Within HSE, the (100) facet of MgAg2TiS4 in #82 (slab thickness = 8.5 Å) is found to have an ionization energy of 6.49 eV.

RhNi3Se8 in #164 was studied in optB86b-vdW, where its density of states within about 0.4 eV of the Fermi level equals 0.440 states/eV per atom.

Within HSE, the (001) facet of ordered Cd0.8Hg0.2O in #87 (slab thickness = 7.1 Å) is found to have an ionization energy of 5.47 eV.

Within r²SCAN, a substitutional lead impurity at the ruthenium site (PbRu) in B2 RuAl in #221 (1 of 16 replaced) is found to have a substitution energy of 2.24 eV.

The (100) facet of V8Cr in #139 (slab thickness = 4.4 Å) was studied in r²SCAN, where its density of states within about 0.2 eV of the Fermi level equals 0.878 states/eV per atom.

Within HSE, Mg2NiSO3 in #38 is found to have a theoretical band gap of 1.41 eV.

Within PET-OMAD-S (machine-learned potential), the (100) facet of Y2Pt2Bi in #127 (slab thickness = 3.9 Å) is found to have a surface energy of 1.30 J/m2.

Within SevenNet-l3i5 (machine-learned potential), the (001) surface of Li4SeO5 in C2/c (7.8 Å film) is found to have a surface energy of 0.58 J/m2.

Within HSE, a substitutional mercury impurity at the aluminum site (HgAl) (13-fold site) in MnNi2Al3 in #123 (1 of 12 replaced) (remark: doubtful: the cells may be in different spin or electronic states, so their differences needn't come from the stated change) is found to have a density of states within about 0.4 eV of the Fermi level of 0.290 states/eV per atom, a spin polarisation near the Fermi level of -4.58 %, a net spin moment of the cell of 15.37 μB and a largest spin moment on one atom of 4.195 μB.

A neutral selenium-site vacancy (VSe) (site 2 of 3) in ordered Cd0.8Hg0.2S0.4Se0.6 in #1 (vs. pure elements, 30 atoms/cell) was studied in LDA (remark: doubtful: it includes the strain energy of another functional's geometry), where its defect formation energy equals 2.58 eV.

Within HSEsol, neutral antisite palladium on the bismuth sublattice (PdBi) in CaPd3Bi in #74 (30-atom supercell) is found to have a density of states within about 0.4 eV of the Fermi level of 0.343 states/eV per atom.

Within HSE, a substitutional magnesium impurity at the niobium site (MgNb) in A15 Nb3Al (1 of 24 replaced) is found to have a density of states within about 0.4 eV of the Fermi level of 0.739 states/eV per atom.

MnRh5Se8 in #119 was studied in PBEsol+DMFT, where its largest lasting moment of a d shell in the paramagnet equals 3.781 μB and its largest instantaneous moment of a d shell equals 3.922 μB.

ordered PdPtSi0.25Ge0.75 in #107 was studied in MACE-MPA-0 (machine-learned potential), where its volume equals 16.0 Å³/atom.

The (10-10) surface of ScAg2InO4 in P-3m1 (8.4 Å film) was studied in HSE, where its ionization energy equals 6.02 eV.

Neutral antisite tantalum on the ruthenium sublattice (TaRu) in Ta3Ru in #225 (32-atom supercell) was studied in TM, where its density of states within about 0.4 eV of the Fermi level equals 0.669 states/eV per atom.

Within GGA-PBEsol, Ag11AuAlSn3 in #123 (remark: doubtful) is found to have a density of states within about 0.4 eV of the Fermi level of 0.273 states/eV per atom.

A sheet of Hf2SnS5Se in Cm (1 layer) was studied in rVV10, where its energy of formation equals -1.12 eV/atom.

Ba2Se3 in #36 was studied in MACE-MPA-0 (machine-learned potential), where its volume equals 34.0 Å³/atom.

Within r²SCAN, the (110) facet of Sc2Hf2N3 in #12 (slab thickness = 9.1 Å) is found to have a density of states within about 0.2 eV of the Fermi level of 0.553 states/eV per atom.

Within HSE, a substitutional tantalum impurity at the lanthanum site (TaLa) (site 1 of 2) in cubic La2O3 (1 of 16 replaced) (remark: doubtful: it includes the strain energy of another functional's geometry) is found to have a substitution energy of 4.42 eV.

A substitutional gold impurity at the tin site (AuSn) (site 2 of 4) in ordered PbSn2Se2.5Te0.5 in #156 (1 of 12 replaced) was studied in r²SCAN, where its lattice constant a equals 4.412 Å, its lattice constant c equals 21.28 Å, its mean distance from the doped site to its 6 nearest neighbours equals 3.081 Å and its change in volume per atom equals 0.797 %.

V substituting for Nb (next to 7 Mo and 1 Nb) in Nb9Mo7 in Pm-3m (1 in 18) was studied in HSE, where its density of states within about 0.4 eV of the Fermi level equals 0.641 states/eV per atom.

Ag substituting for In in InNbO4 in P2/c (25% Ag) was studied in r²SCAN (remark: doubtful: the cells may differ in a second way, such as a distortion that only some of them made, so their differences needn't come from the stated change), where its theoretical widest gap near the Fermi level equals 2.362 eV and its theoretical gap between filled and empty levels equals 0.493 eV.